DFT results

Formula	Symmetry	Functional	Result
Ti2PS10	P21212, no. 18	r2SCAN with spin–orbit coupling	spin-splitting energy ΔE (VB) 1 meV; conduction-band spin splitting 0.00 meV
Ruddlesden-Popper Ba2ZrO4	I4/mmm	r2SCAN with spin–orbit coupling	spin-splitting energy ΔE (VB) 0.00 meV; linear spin-splitting coefficient for holes 0.00 eV Å; conduction-band spin splitting 0.00 meV; conduction-band spin-splitting constant α 0.00 eV Å
Rb5HCl4	Immm, no. 71	r2SCAN with spin–orbit coupling	spin-splitting energy ΔE (VB) 0.00 meV; linear spin-splitting coefficient for holes 0.00 eV Å; conduction-band spin splitting 0.00 meV; conduction-band spin-splitting constant α 0.00 eV Å
C13H10CrO5S	P-1, no. 2	r2SCAN with spin–orbit coupling	spin-splitting energy ΔE (VB) 0.00 meV; linear spin-splitting coefficient for holes 0.00 eV Å; conduction-band spin splitting 0.00 meV; conduction-band spin-splitting constant α 0.00 eV Å
C12H24HgI2O6	C2/m, no. 12	r2SCAN with spin–orbit coupling	spin-splitting energy ΔE (VB) 0.00 meV; linear spin-splitting coefficient for holes 0.00 eV Å; conduction-band spin splitting 0.00 meV; conduction-band spin-splitting constant α 0.00 eV Å
Ga2PbI2Br2	C2/m, no. 12	r2SCAN with spin–orbit coupling	spin-splitting energy ΔE (VB) 0.00 meV; linear spin-splitting coefficient for holes 0.00 eV Å; conduction-band spin splitting 0.00 meV; conduction-band spin-splitting constant α 0.00 eV Å
AsI3F6	P-1, no. 2	r2SCAN with spin–orbit coupling	spin-splitting energy ΔE (VB) 0.00 meV; linear spin-splitting coefficient for holes 0.00 eV Å; conduction-band spin splitting 0.00 meV; conduction-band spin-splitting constant α 0.00 eV Å
Li3AsSe4	Pmn21, no. 31	r2SCAN with spin–orbit coupling	spin-splitting energy ΔE (VB) 12 meV; linear spin-splitting coefficient for holes 0.20 eV Å; conduction-band spin splitting 0.00 meV
KP3O8	P-3, no. 147	r2SCAN with spin–orbit coupling	spin-splitting energy ΔE (VB) 0.00 meV; linear spin-splitting coefficient for holes 0.00 eV Å; conduction-band spin splitting 0.00 meV; conduction-band spin-splitting constant α 0.00 eV Å
Fr5H3Br2	C2/m, no. 12	r2SCAN with spin–orbit coupling	spin-splitting energy ΔE (VB) 0.00 meV; linear spin-splitting coefficient for holes 0.00 eV Å; conduction-band spin splitting 0.00 meV; conduction-band spin-splitting constant α 0.00 eV Å
MgCaLiSiN3	C2/m, no. 12	r2SCAN with spin–orbit coupling	spin-splitting energy ΔE (VB) 0.00 meV; linear spin-splitting coefficient for holes 0.00 eV Å; conduction-band spin splitting 0.00 meV; conduction-band spin-splitting constant α 0.00 eV Å
MgTe6O13	R-3	r2SCAN with spin–orbit coupling	spin-splitting energy ΔE (VB) 0.00 meV; linear spin-splitting coefficient for holes 0.00 eV Å; conduction-band spin splitting 0.00 meV; conduction-band spin-splitting constant α 0.00 eV Å
Ra2PoF8	Imm2	r2SCAN with spin–orbit coupling	spin-splitting energy ΔE (VB) 16 meV; conduction-band spin splitting 18 meV; conduction-band spin-splitting constant α 0.22 eV Å
Ca5Al2Si3O14	C2/c	r2SCAN with spin–orbit coupling	spin-splitting energy ΔE (VB) 0.00 meV; linear spin-splitting coefficient for holes 0.00 eV Å; conduction-band spin splitting 0.00 meV; conduction-band spin-splitting constant α 0.00 eV Å
ZrAg3Y3Te8	R-3m, no. 166	r2SCAN with spin–orbit coupling	spin-splitting energy ΔE (VB) 0.00 meV; linear spin-splitting coefficient for holes 0.00 eV Å; conduction-band spin splitting 0.00 meV; conduction-band spin-splitting constant α 0.00 eV Å
HgAg2GeTe3Se	Cm, no. 8	r2SCAN with spin–orbit coupling	spin-splitting energy ΔE (VB) 22 meV; linear spin-splitting coefficient for holes 1.4 eV Å; conduction-band spin splitting 21 meV; conduction-band spin-splitting constant α 0.70 eV Å
YSeS	Immm, no. 71	r2SCAN with spin–orbit coupling	spin-splitting energy ΔE (VB) 0.00 meV; linear spin-splitting coefficient for holes 0.00 eV Å; conduction-band spin splitting 0.00 meV; conduction-band spin-splitting constant α 0.00 eV Å
Zr2HfN4	Cmcm, no. 63	r2SCAN with spin–orbit coupling	spin-splitting energy ΔE (VB) 0.00 meV; linear spin-splitting coefficient for holes 0.00 eV Å; conduction-band spin splitting 0.00 meV; conduction-band spin-splitting constant α 0.00 eV Å
GaNaTeS	I212121, no. 24	r2SCAN with spin–orbit coupling	spin-splitting energy ΔE (VB) 12 meV; linear spin-splitting coefficient for holes 0.24 eV Å; conduction-band spin splitting 0.00 meV
PtLi6Na2O6	R-3, no. 148	r2SCAN with spin–orbit coupling	spin-splitting energy ΔE (VB) 0.00 meV; linear spin-splitting coefficient for holes 0.00 eV Å; conduction-band spin splitting 0.00 meV; conduction-band spin-splitting constant α 0.00 eV Å
In6CdBr8	R-3, no. 148	r2SCAN with spin–orbit coupling	spin-splitting energy ΔE (VB) 0.00 meV; linear spin-splitting coefficient for holes 0.00 eV Å; conduction-band spin splitting 0.00 meV; conduction-band spin-splitting constant α 0.00 eV Å
Ca5P8	C2/m, no. 12	r2SCAN with spin–orbit coupling	spin-splitting energy ΔE (VB) 0.00 meV; linear spin-splitting coefficient for holes 0.00 eV Å; conduction-band spin splitting 0.00 meV; conduction-band spin-splitting constant α 0.00 eV Å
Y2PoO2	I4/mmm, no. 139	r2SCAN with spin–orbit coupling	spin-splitting energy ΔE (VB) 0.00 meV; linear spin-splitting coefficient for holes 0.00 eV Å; conduction-band spin splitting 0.00 meV; conduction-band spin-splitting constant α 0.00 eV Å
Ca5Sb2As2	Cmce	r2SCAN with spin–orbit coupling	spin-splitting energy ΔE (VB) 0.00 meV; linear spin-splitting coefficient for holes 0.00 eV Å; conduction-band spin splitting 0.00 meV; conduction-band spin-splitting constant α 0.00 eV Å